Calculated properties

With ωB97M-V/C-PCM//B3LYP-D4, we obtain for the aqueous cleavage of the Ti-N bond of Ti(OOH)(OH)2-NHTi(OH)3 (a cluster model of titanium nitride in peroxide) by water (3 further explicit waters, in pure water, hydrolysis) (remark: this method missed its lab check; includes the metal's uptake of water; the metal may hold too few waters; forms with a further bridge, which can be much lower, were left out) a Gibbs energy of the reactant complex relative to the separated reactants (25 °C) of -23.0 kJ/mol, a Gibbs energy of the transition state relative to the separated reactants (Ti-N breaks and H transfer, 25 °C) of 0.8 kJ/mol and a Gibbs energy of the product complex relative to the separated reactants (25 °C) of -95.9 kJ/mol.

With RPBE, we obtain for VN [Fm-3m] (in shear on (110) along [1-10], other stresses relaxed) (remark: not checked against measurements; in r2SCAN the structure is unstable, or nearly so, even before it's strained; earlier instabilities weren't tested) an engineering shear strain at the peak stress of 21 %.

Calculations on the reaction Ru(Me-amd)2(CO)2* → Ru(Me-amd)2(CO)* + CO* on Ru(0001) precovered with 10.1 H per nm² (1.59 nm² cell, Me-amd: N,N'-dimethylacetamidinate) with RPBE//rev-vdW-DF2 (remark: the search may have missed a lower arrangement of the layer) yield an energy of the transition state relative to the gas-phase reactant of 0.90 eV.

Calculations on an O atom (bonded to 2 Ga and 1 Zn at 1.84 to 2.03 Å) in amorphous In-Ga-Zn oxide (In:Ga:Zn = 1:1:4) (defect-free, quenched sample 6) with r2SCAN with semicore states (remark: such values missed their lab check; a learned potential made the glass) yield a quadrupole coupling C_Q of ¹⁷O of 5.78 MHz.

Calculations on an interstitial iron atom (Fe_i) in α-Al2O3 (charge +3, 1 unpaired electron, no free-carrier scattering, 1e20 defects/cm³, averaged over directions) with PBEsol (partly with r2SCAN force constants) + T-matrix and Boltzmann transport (remark: the same calculation in r2SCAN missed its lab check on dopants that give free carriers; the defect's scattering is probably a little low; leaves out scattering by the defect's spin or reorientation; sensitive to a small gap between the defect's levels) yield a lattice thermal conductivity at 300 K (free paths limited by boundaries to 20 nm) of 9.60 W/(m K), a lattice thermal conductivity at 300 K (free paths limited by boundaries to 100 nm) of 14.8 W/(m K) and a lattice thermal conductivity at 300 K (free paths limited by boundaries to 1000 nm) of 21.7 W/(m K).

With rev-vdW-DF2, we obtain for the band of the Ti-Cl stretch of Cl bonded to Ti (one mode per cell) at the reacting site after the step TiCl4 → TiCl3* + Cl* on clean Rh(111) surface (1.0 nm² cell) (remark: such values missed their lab check in r2SCAN+rVV10; the product may have lower forms) a harmonic wavenumber of 429 cm-1.

With transition-state theory on HSE06-D3(BJ)//r2SCAN+rVV10, we obtain for the etch step (*Si)2(*SiH)Si(NH2) + HF(g) + HF(g) → (*Si)(*SiH)SiF(NH2) + *SiH + HF(g) (HF breaking the Si-Si back bond, with a second HF as the proton's relay) on Si(100)-(2×1) saturated with coadsorbed NH2 and H (one of each per dimer, NH2 in a same-side arrangement along the row) (1.18 nm² cell) (remark: r2SCAN+rVV10 missed its lab check on barriers; a higher saddle may lie on the way; a lower path may exist; the relay never takes the proton) a log10 of the rate constant of crossing the barrier in s⁻¹ (from the adsorbed state, 25 °C) of -22.8, a log10 of the rate constant of crossing the barrier in s⁻¹ (from the adsorbed state, 250 °C) of -7.0 and a log10 of the rate constant of crossing the barrier in s⁻¹ (from the adsorbed state, 600 °C) of 1.6.

Calculations on the nitrogen-vacancy pair (N_O–V_In) in bixbyite In2O3 (charge 0, spin 1, on the In site with 6 O at a mean 2.19 Å, about C1 symmetry, nucleus: N with 1 O at 1.24 Å and 2 In at 2.50 to 2.54 Å, part of the defect and with the most spin) with DD-PBE0 on HSE06 geometries yield an isotropic ¹⁴N hyperfine coupling a of 21.2 MHz, an axial ¹⁴N hyperfine coupling b (A∥ = a + 2b) of -16.5 MHz, a quadrupole coupling eQVzz/h of ¹⁴N of 1.72 MHz and a net spin on the atom (in its Voronoi cell) of 1.202 electrons.